When a thin film exposing the (001) face of Mn3Co2 (~9 Å thick ({11-21} of the parent hexagonal lattice)) is calculated with PBEsol (remark: doubtful), the work function is 4.5 eV.
When a (100) slab of ordered In0.5Al0.5As0.5Sb0.5 in Pmmn (17.5 Å thick film) is calculated with PBEsol, the work function is 4.2 eV.
When a (11-20) slab of SrCu3 in R-3m (6.2 Å thick film) is calculated with r²SCAN, the work function is 3.5 eV.
When a (110) slab of Ti4VPd3 in P4/mmm (6.1 Å thick film) is calculated with PBEsol, the work function is 4.2 eV.
We ran PBEsol on a thin film exposing the (10-10) face of ScPtSn (~8 Å thick, outermost Pt replaced by Pd) and found that its work function is 4.6 eV.
We ran vdW-DF3-opt1 on a (110) slab of CaYCu2Ga4 in Amm2 (8.9 Å thick film) and found that its work function is 3.5 eV.
We ran BEEF-vdW on a (110) slab of full-Heusler MnCo2Al (8.0 Å thick film) and found that its work function is 4.9 eV.
When a (11-20) slab of La2Pt3PdSn2 in P3m1 (11.5 Å thick film) is calculated with r²SCAN, the work function is 3.7 eV.
When a (010) slab of TiNiSi-type MnCoGe (7.4 Å thick film) is calculated with HSE06, the work function is 4.6 eV.
We ran PBEsol+SOC on a 2D slab of MnNiS4 in C2/m (1L) and found that its work function is 5.8 eV.
We ran HSE06 on a (110) slab of PdNi2Al3 in P4/mmm (6.2 Å thick film) and found that its work function is 4.8 eV.
When the (001) surface of LaAu in Pnma (8.9 Å film) is calculated with PBEsol, the work function is 2.9 eV.
We ran PBEsol on a (10-11) slab of Ru5Ni2 in R-3m (11.4 Å thick film) and found that its work function is 4.9 eV.
We ran HSE06 on a thin film exposing the (001) face of Au2Cu3Al2 (~13 Å thick, indexed on the ordered crystal's axes) and found that its work function is 4.2 eV.
When a germanium-on-antimony substitution (site 2 of 4) in a sheet of In2Sb4Se4Te5 (site fraction 1/8) is calculated with WC (remark: doubtful: the cells may differ in a second way, such as a distortion that only some of them made, so their differences needn't come from the stated change), the work function is 5.1 eV.
When a thin film exposing the (11-20) face of TaTiSi2 (approximately 7 Å thick, {110} in cubic notation, with aluminum replacing the outermost silicon) is calculated with PBEsol, the work function is 3.7 eV.
When a (100) slab of ScMnSi in P4/nmm (9.4 Å thick film) is calculated with r²SCAN (remark: doubtful), the work function is 3.8 eV.
When a (110) slab of Y3PdAg2 in P4/mmm (7.5 Å thick film) is calculated with HSEsol, the work function is 3.2 eV.
When a thin film exposing the (010) face of manganese tetraboride (~11 Å thick, outermost B replaced by C) is calculated with PBEsol, the work function is 5.6 eV.
We ran HSEsol on the (101) surface of Cr3Mn4 in I4/mmm (8.2 Å film) and found that its work function is 4.0 eV.
We ran r2SCAN+D3(BJ) on a (10-10) slab of Cu11Al in P-62m (3.8 Å thick film) (remark: doubtful) and found that its work function is 4.4 eV.
When a (100) slab of La3Cu in Imm2 (3.6 Å thick film) is calculated with BEEF-vdW, the work function is 3.1 eV.
We ran rMGGAC on a thin film exposing the (110) face of PdAl2 (~15 Å thick, outermost Al replaced by Cd) and found that its work function is 4.1 eV.
When a thin film exposing the (110) face of ZrNi2Ga (ca. 8 Å thick) is calculated with LDA, the work function is 4.1 eV.